When In3GaAs4 (indium gallium arsenide) [Pm-3m] is calculated with rSCAN (remark: doubtful: it includes the strain energy of another functional's geometry), the ΔE_f is -0.1 eV atom⁻¹.